When GeSb$_{2}$S$_{4}$ (R3m, #160) is calculated with r2SCAN+rVV10, the ΔE$_{f}$ is -0.27 eV/atom.
When MoVS$_{3}$Se (P3m1, #156) (-3.6% equibiaxial strain in (0001), other strain components zero) is calculated with WC, the calculated band gap E$_{g}$ is 0.00 eV.
When Hf$_{2}$ZrSe$_{6}$ (P$\bar{3}$m1, #164) is calculated with PBE, the ρ$_{calc}$ is 7.216 g/cm3, the avg. NN distance r$_{NN}$ is 2.810 Å, the unit cell dimension a is 4.479 Å, the lattice constant c is 12.21 Å and the avg. NN distance at the Se site (4 neighbors) is 2.850 Å.
When Cd2ZnCl6 (C2/m) (+1.6% biaxial strain in the (010) plane, other dimensions held) is calculated with PBE+D3(BJ), the avg. NN distance r$_{NN}$ is 2.562 Å, the min. Cd–1NN distance is 2.641 Å and the longest center-to-vertex distance in the Cd coordination polyhedron is 2.692 Å.